When W on a lattice site in diamond (C) is calculated with DD-RSH-CAM, the zero-phonon line (ZPL) for electron capture at q = +1 is 4.22 eV, the dFC (electron capture, initial charge state +1) is 0.19 eV, the ⟨ħω⟩ (e⁻ capture, initial q = +1) is 96 meV, the Huang–Rhys factor S (lower bound, electron capture, q = +1) is 2.0, the classical electron capture barrier for charge state +1 is 21.10 eV and the PL band maximum ħω_max for radiative capture of a CBM electron in charge state +1 is 4.02 eV.